First-principles data

Pt2Nb3Ti3 [R32] was studied in DFT-r2SCAN, where its 3d-projected local density of states at the Fermi level per eV per titanium atom equals 0.53, its 4d-projected local density of states at the Fermi level per eV per niobium atom equals 0.58 and its 5d-projected local density of states at the Fermi level per eV per platinum atom equals 0.18. Within DFT-r2SCAN, ordered BaIn2.5Al1.5 [P-4m2] is found to have a K0 of 46 GPa. Ti8CoNi3 [P4/mmm] was studied in DFT-r2SCAN, where its largest sphere-integrated spin magnetic moment equals 1.23 μB. Cr2Gd2C3 [C2/m] was studied in DFT-r2SCAN, where its average volume of gadolinium atoms by Bader partitioning equals 16.8 Å3, its average volume of chromium atoms by Bader partitioning equals 10.7 Å3 and its average volume of carbon atoms by Bader partitioning equals 13.8 Å3. The Mössbauer hyperfine parameters of 119Sn in SnTe2Se6 [C2/m] was studied in r²SCAN+rVV10, where its isomer shift at Sn nuclei (CaSnO3 or SnO2 standard) equals 1.44 mm/s, its nuclear quadrupole splitting of Sn equals 0.13 mm/s, its Vzz at the Sn nucleus equals -1.47 ×10²¹ V/m² and its EFG asymmetry parameter η at the Sn site equals 0.47. Within DFT-r2SCAN, ZrHf2U3N6 [C2/m] is found to have a number of electrons in occupied 4d states per Zr atom of 2.3, an occupied Zr 4d band center relative to the Fermi level of -3.95 eV, a number of electrons in occupied 2p states per N atom of 3.9 and an occupied N 2p band center relative to the Fermi level of -4.60 eV. LaSrSeS [R3m] was studied in r²SCAN+rVV10, where its E_f equals -2.4 eV atom⁻¹. Y3Ru2Sn3 [C2/m] was studied in DFT-r2SCAN, where its number of electrons in occupied 5p states per Sn atom equals 2.8 and its occupied Sn 5p band center relative to the Fermi level equals -2.77 eV.